Computed values

HgGeO3 (space group R32) by PBE -> DOS near E_F (about ±0.4 eV) 0.050 states/eV per atom
RuCoSi2, slab cut parallel to the (100) plane, with a thickness of about 9 Å by r2SCAN -> DOS near E_F (about ±0.2 eV) 0.436 states/eV per atom
orthorhombic CoNi2Si6 (space group No. 71), V_Co (q = 0), cell size N_atoms = 36 by PBEsol -> mean outward displacement of first-shell atoms from the defect site -0.100 Å, greatest distance moved by any host atom 0.125 Å
orthorhombic Sb2Se3 (space group Pnma), As substituting for Se (3-fold site), 4.17% As by r2SCAN+D3(BJ) -> a-axis lattice constant 12.12 Å, lattice constant b 3.972 Å, lattice parameter c 11.41 Å, average bond length at the dopant site (3 nearest neighbors) 2.699 Å, per-atom volume change ΔV/V_0 -0.431 %
monoclinic SiGe (space group No. 12) by r2SCAN -> a-axis lattice constant 17.09 Å, lattice constant b 3.925 Å, lattice parameter c 7.841 Å
trigonal ZnSiN2 (space group No. 156), Bi_Si, biaxially strained by +1.2% in the ordered crystal's own (0001) plane, 1 out of 9 by PBE -> ΔE_sub 4.13 eV
BiSbS3, nanosheet by PBE+D3(BJ) -> computed bandgap energy 0.70 eV
trigonal CdSnSb2 (space group No. 156) by PET-OMat-S (machine-learned potential) (remark: without LO-TO splitting) -> highest Γ-point phonon frequency 173 cm^-1
HfSn2S4Se2, neutral Sn vacancy (next to 3 S and 3 Se) in a sheet, 27-atom cell by PBE -> computed widest DOS gap near the Fermi level E_F 0.493 eV, computed ε(lowest unoccupied) − ε(highest occupied) 0.493 eV
rhombohedral PbSb2Te4 (space group No. 166), nanosheet, 2 ML by rev-vdW-DF2 -> electron affinity χ 4.58 eV
Hf3SSe5 (space group P3m1), neutral S vacancy, 36-atom cell by HSE06 (remark: doubtful: the moment doesn't fit the electron count, so bands are partly filled on this k-mesh) -> computed ε(lowest unoccupied) − ε(highest occupied) 0.000 eV, net spin magnetisation per cell 1.5 μB, largest local magnetic moment (spin contribution) 0.196 μB
rhombohedral BaSrPI(11-20) surface (space group No. 160), 9.2-Å-thick slab by LDA -> valence band maximum below the vacuum level 3.48 eV